Within GGA-PBEsol, SrPd2P2 (I4/mmm, no. 139) is found to have an electrical resistivity at 300 K of 19.6 μΩ cm.